Q: What does r2SCAN-D4//rev-vdW-DF2 give for solid Zr(C9H16NO2)2(NEt2)2 (C9H16NO2 has SMILES COCCCN=C(C)C=C(C)[O-]) (molecular crystal, space group C2/c, 2 formula units per primitive cell) (remark: the same calculation in rev-vdW-DF2 missed its lab check on differences between like compounds)?
A: The static sublimation energy (no vibrations) is 141.9 kJ/mol, the sublimation enthalpy at 298 K (estimated as the static energy minus 2RT) is 137.0 kJ/mol and the D4 dispersion part of the static sublimation energy is 100.8 kJ/mol.

Task: estimate the rev-vdW-DF2 result for solid Zn(C7H10N2)(acac)2 (C7H10N2 has SMILES CN(C)c1ccncc1) (molecular crystal, space group Fdd2, 2 formula units per primitive cell) (remark: this method missed its lab check on differences between like compounds; this functional's sublimation energies depend on the pseudopotentials).
Answer: static sublimation energy (no vibrations) 195.5 kJ/mol, sublimation enthalpy at 298 K (estimated as the static energy minus 2RT) 190.5 kJ/mol, energy to separate the crystal into unrelaxed molecules 203.5 kJ/mol and energy change of a free molecule on relaxing from its shape in the crystal -8.1 kJ/mol

Task: estimate the rev-vdW-DF2 result for solid Ga(NMe3)H3 (molecular crystal, space group R3) (remark: this method missed its lab check on differences between like compounds; this functional's sublimation energies depend on the pseudopotentials).
Answer: static sublimation energy (no vibrations) 66.0 kJ/mol, sublimation enthalpy at 298 K 61.0 kJ/mol, energy to separate the crystal into unrelaxed molecules 71.1 kJ/mol and energy change of a free molecule on relaxing from its shape in the crystal -5.1 kJ/mol

Task: estimate the PBE0-D4//rev-vdW-DF2 result for solid Ga(C9H19N2)2Cl (C9H19N2 has SMILES CCC(=NC(C)C)[N-]C(C)C) (hypothetical C2/c molecular crystal with 2 formula units in the primitive cell, packing taken from the Al analog) (remark: the same calculation in rev-vdW-DF2 missed its lab check on differences between like compounds).
Answer: static sublimation energy (no vibrations) 113.8 kJ/mol, sublimation enthalpy at 298 K (estimated as the static energy minus 2RT) 108.9 kJ/mol and D4 dispersion part of the static sublimation energy 128.4 kJ/mol

Task: estimate the PBE0-D4//rev-vdW-DF2 result for solid Hf(C4H9Se)2(C5H5)2 (C4H9Se has SMILES CC(C)(C)[Se-]) (molecular crystal, space group P41212, 4 formula units per primitive cell, hypothetical packing copied from the Zr analogue) (remark: the same calculation in rev-vdW-DF2 missed its lab check on differences between like compounds).
Answer: static sublimation energy (no vibrations) 123.4 kJ/mol, sublimation enthalpy at 298 K 117.8 kJ/mol and D4 dispersion part of the static sublimation energy 122.4 kJ/mol

Q: What does rev-vdW-DF2 give for solid Ti(C9H7)(NMe2)Cl2 (C9H7 has SMILES c1cc[c-]2cccc2c1) (molecular crystal, space group P212121, 4 formula units per primitive cell) (remark: this method missed its lab check on differences between like compounds; this functional's sublimation energies depend on the pseudopotentials)?
A: The static sublimation energy (no vibrations) is 119.0 kJ/mol, the sublimation enthalpy at 298 K (estimated as the static energy minus 2RT) is 114.0 kJ/mol, the energy to separate the crystal into unrelaxed molecules is 121.8 kJ/mol and the energy change of a free molecule on relaxing from its shape in the crystal is -2.8 kJ/mol.

Task: estimate the PBE0-D4//rev-vdW-DF2 result for solid Ta(C5H15N2Si)2(C7H7)(NtBu) (C5H15N2Si has SMILES CN(C)[N-][Si](C)(C)C, C7H7 has SMILES [CH2-]c1ccccc1) (crystal of discrete molecules packed in P21/c, 4 f.u. in the primitive cell) (remark: the same calculation in rev-vdW-DF2 missed its lab check on differences between like compounds).
Answer: static sublimation energy (no vibrations) 126.2 kJ/mol, sublimation enthalpy at 298 K (estimated as the static energy minus 2RT) 121.2 kJ/mol and D4 dispersion part of the static sublimation energy 142.1 kJ/mol

Q: What does rev-vdW-DF2 give for the sublimation 1/2 In2(C6H9F3NO)2(Me)4(s) → InC8F3H15NO(g) (C6H9F3NO has SMILES CC(C)(C)N=C([O-])C(F)(F)F) (ordered P21/c representation of a disordered molecular crystal, 2-formula-unit primitive cell, hypothetically packed as in the analogous Al compound) (remark: this method missed its lab check on differences between like compounds; this functional's sublimation energies depend on the pseudopotentials)?
A: The static sublimation energy (no vibrations) is 105.8 kJ/mol and the sublimation enthalpy at 298 K (estimated as the static energy minus 2RT) is 100.9 kJ/mol.

Q: What does rev-vdW-DF2 give for the sublimation Al2(NiPr2)2H4(s) → Al2(NiPr2)2H4(g) (molecular crystal, space group C2/c, 2 formula units per primitive cell) (remark: this method missed its lab check on differences between like compounds; this functional's sublimation energies depend on the pseudopotentials)?
A: The static sublimation energy (no vibrations) is 123.8 kJ/mol, the sublimation enthalpy at 298 K is 120.6 kJ/mol, the energy to separate the crystal into unrelaxed molecules is 125.1 kJ/mol and the energy change of a free molecule on relaxing from its shape in the crystal is -1.3 kJ/mol.

Q: What does r2SCAN-D4//rev-vdW-DF2 give for solid Ru(C5Me5)(S2CNMe2)(CO) (molecular crystal, space group P-1, 4 formula units per primitive cell) (remark: the same calculation in rev-vdW-DF2 missed its lab check on differences between like compounds)?
A: The static sublimation energy (no vibrations) is 123.0 kJ/mol, the sublimation enthalpy at 298 K (estimated as the static energy minus 2RT) is 118.1 kJ/mol and the D4 dispersion part of the static sublimation energy is 73.0 kJ/mol.

Q: What does r2SCAN-D4//rev-vdW-DF2 give for the sublimation 1/2 Al2(OtBu)6(s) → AlC12H27O3(g) (molecular crystal, space group P-1, 1 formula unit per primitive cell, hypothetical packing copied from the In analogue, an ordered model of a disordered crystal) (remark: the same calculation in rev-vdW-DF2 missed its lab check on differences between like compounds)?
A: The static sublimation energy (no vibrations) is 204.2 kJ/mol and the sublimation enthalpy at 298 K is 199.9 kJ/mol.

Q: What does r2SCAN-D4//rev-vdW-DF2 give for the sublimation Cu2(C9H18N2)2(OtBu)2(s) → Cu2(C9H18N2)2(OtBu)2(g) (C9H18N2 has SMILES CC(C)N1[C-]=[N+](C(C)C)CC1) (crystal of discrete molecules packed in P21/c, 2 f.u. in the primitive cell) (remark: the same calculation in rev-vdW-DF2 missed its lab check on differences between like compounds)?
A: The static sublimation energy (no vibrations) is 162.8 kJ/mol, the sublimation enthalpy at 298 K (estimated as the static energy minus 2RT) is 157.8 kJ/mol and the D4 dispersion part of the static sublimation energy is 110.9 kJ/mol.

Task: estimate the r2SCAN+rVV10//rev-vdW-DF2 result for the sublimation 1/2 Ga2(C2H6NO)2(Me)4(s) → GaC4H12NO(g) (C2H6NO has SMILES CN(C)[O-]) (molecular crystal, space group P21/c, 2 formula units per primitive cell) (remark: the same calculation in rev-vdW-DF2 missed its lab check on differences between like compounds).
Answer: static sublimation energy (no vibrations) 139.7 kJ/mol and sublimation enthalpy at 298 K 131.5 kJ/mol

Task: estimate the rev-vdW-DF2 result for solid Mo(C5H4tBu)2H2 (molecular crystal, space group P-1, 2 formula units per primitive cell) (remark: this method missed its lab check on differences between like compounds; this functional's sublimation energies depend on the pseudopotentials).
Answer: static sublimation energy (no vibrations) 121.0 kJ/mol, sublimation enthalpy at 298 K (estimated as the static energy minus 2RT) 116.1 kJ/mol, energy to separate the crystal into unrelaxed molecules 123.1 kJ/mol and energy change of a free molecule on relaxing from its shape in the crystal -2.1 kJ/mol

Task: estimate the PBE0-D4//rev-vdW-DF2 result for solid Ta(dmamp)2(NtBu)Cl (crystal of discrete molecules packed in P21/c, 4 f.u. in the primitive cell) (remark: the same calculation in rev-vdW-DF2 missed its lab check on differences between like compounds).
Answer: static sublimation energy (no vibrations) 102.2 kJ/mol, sublimation enthalpy at 298 K (estimated as the static energy minus 2RT) 97.3 kJ/mol and D4 dispersion part of the static sublimation energy 114.6 kJ/mol

Q: What does rev-vdW-DF2 give for the sublimation 1/2 Al2(C5H9O2)2(C4H9)4(s) → AlC13H27O2(g) (C5H9O2 has SMILES [O-]CC1CCCO1, C4H9 has SMILES [CH2-]C(C)C) (molecular crystal, space group P-1, 1 formula unit per primitive cell) (remark: this method missed its lab check on differences between like compounds; this functional's sublimation energies depend on the pseudopotentials)?
A: The static sublimation energy (no vibrations) is 173.6 kJ/mol and the sublimation enthalpy at 298 K (estimated as the static energy minus 2RT) is 168.6 kJ/mol.

Task: estimate the PBE0-D4//rev-vdW-DF2 result for solid Ba(C13H22N)2 (C13H22N has SMILES Cc1c(C)c(CCN(C)C)[c-](C)c1C) (crystal of discrete molecules packed in R-3c, 6 f.u. in the primitive cell) (remark: the same calculation in rev-vdW-DF2 missed its lab check on differences between like compounds).
Answer: static sublimation energy (no vibrations) 134.4 kJ/mol, sublimation enthalpy at 298 K (estimated as the static energy minus 2RT) 129.5 kJ/mol and D4 dispersion part of the static sublimation energy 140.4 kJ/mol

Task: estimate the PBE0-D4//rev-vdW-DF2 result for solid Zr(C14H18Si2)(NEt2)2 (C14H18Si2 has SMILES C[Si]1(C)c2ccc[c-]2[Si](C)(C)c2ccc[c-]21) (crystal of discrete molecules packed in P21/c, 4 f.u. in the primitive cell) (remark: the same calculation in rev-vdW-DF2 missed its lab check on differences between like compounds).
Answer: static sublimation energy (no vibrations) 119.5 kJ/mol, sublimation enthalpy at 298 K (estimated as the static energy minus 2RT) 114.5 kJ/mol and D4 dispersion part of the static sublimation energy 145.3 kJ/mol

Task: estimate the r2SCAN-D4//rev-vdW-DF2 result for solid Ba(C11H21N2)2 (C11H21N2 has SMILES CC(=CC(C)=NC(C)C)[N-]C(C)C) (molecular crystal, space group C2/c, 2 formula units per primitive cell, hypothetical packing copied from the Sr analogue) (remark: the same calculation in rev-vdW-DF2 missed its lab check on differences between like compounds).
Answer: static sublimation energy (no vibrations) 132.2 kJ/mol, sublimation enthalpy at 298 K (estimated as the static energy minus 2RT) 127.2 kJ/mol and D4 dispersion part of the static sublimation energy 94.2 kJ/mol

Q: What does r2SCAN-D4//rev-vdW-DF2 give for solid Sn(C5H10NO2)4 (C5H10NO2 has SMILES CCN(CC)C(=O)[O-]) (molecular crystal, space group C2/c, 2 formula units per primitive cell) (remark: the same calculation in rev-vdW-DF2 missed its lab check on differences between like compounds)?
A: The static sublimation energy (no vibrations) is 191.1 kJ/mol, the sublimation enthalpy at 298 K (estimated as the static energy minus 2RT) is 186.1 kJ/mol and the D4 dispersion part of the static sublimation energy is 109.9 kJ/mol.

Task: estimate the r2SCAN+rVV10//rev-vdW-DF2 result for solid Ir(C5Me5)(C6H6) (crystal of discrete molecules packed in P-1, 4 f.u. in the primitive cell) (remark: the same calculation in rev-vdW-DF2 missed its lab check on differences between like compounds).
Answer: static sublimation energy (no vibrations) 105.4 kJ/mol and sublimation enthalpy at 298 K (estimated as the static energy minus 2RT) 100.4 kJ/mol

Q: What does PBE0-D4//rev-vdW-DF2 give for the sublimation 1/2 Mo2Cl10(s) → MoCl5(g) (molecular crystal, space group C2/m, 3 formula units per primitive cell) (remark: the same calculation in rev-vdW-DF2 missed its lab check on differences between like compounds; the crystal's electronic state is unsure)?
A: The static sublimation energy (no vibrations) is 85.5 kJ/mol and the sublimation enthalpy at 298 K is 80.7 kJ/mol.

Q: What does r2SCAN+rVV10//rev-vdW-DF2 give for solid Ga(PEt3)Cl3 (crystal of discrete molecules packed in P21/c, 4 f.u. in the primitive cell) (remark: the same calculation in rev-vdW-DF2 missed its lab check on differences between like compounds)?
A: The static sublimation energy (no vibrations) is 125.0 kJ/mol and the sublimation enthalpy at 298 K (estimated as the static energy minus 2RT) is 120.0 kJ/mol.

Q: What does PBE0-D4//rev-vdW-DF2 give for the sublimation Ga2(C8H14BO)2(tBu)4(s) → Ga2(C8H14BO)2(tBu)4(g) (C8H14BO has SMILES [O-]B1C2CCCC1CCC2) (molecular crystal, space group P1, 1 formula unit per primitive cell) (remark: the same calculation in rev-vdW-DF2 missed its lab check on differences between like compounds)?
A: The static sublimation energy (no vibrations) is 147.7 kJ/mol, the sublimation enthalpy at 298 K (estimated as the static energy minus 2RT) is 142.8 kJ/mol and the D4 dispersion part of the static sublimation energy is 182.1 kJ/mol.